* TaWN2 (space group Pmm2), O substituting for N (site 2 of 6), 16.7% O: DFT-PBE density of states within about 0.4 eV of the Fermi energy 0.453 states/eV per atom
* monoclinic In3GaAs2Sb2 (space group #6): DFT-r2SCAN density of states within about 0.4 eV of the Fermi energy 0.369 states/eV per atom
* hexagonal TaC (tantalum(IV) carbide) (space group #186), neutral C self-interstitial (C_i), 32-atom cell: DFT-PBE density of states within about 0.4 eV of the Fermi energy 0.340 states/eV per atom
* orthorhombic TiNb2MnP2 (space group #31): DFT-PBEsol density of states within about 0.4 eV of the Fermi energy 0.617 states/eV per atom, electron spin polarization in an energy window around EF -0.71 %, largest single-site spin moment (m_max) 1.737 μB
* tetragonal HfTiN2 (space group #129), C atom occupying a N lattice site (CN) (next to 5 Hf and 1 Ti), 25% C: DFT-PBEsol density of states within about 0.4 eV of the Fermi energy 0.346 states/eV per atom
* γ-TiFeH2 (space group #65), Al atom occupying a Fe lattice site (AlFe), 25% Al: DFT-PBEsol density of states within about 0.4 eV of the Fermi energy 0.553 states/eV per atom, electron spin polarization in an energy window around EF 0.55 %, net spin magnetic moment per cell 0.629 μB, largest single-site spin moment (m_max) 1.016 μB
* tetragonal MgRuSn4 (space group #140), neutral vacant Mg site (VMg), 24-atom cell: DFT-PBE (remark: doubtful) density of states within about 0.4 eV of the Fermi energy 0.293 states/eV per atom
* face-centered cubic platinum: DFT (LDA) (remark: doubtful) density of states within about 0.4 eV of the Fermi energy 1.488 states/eV per atom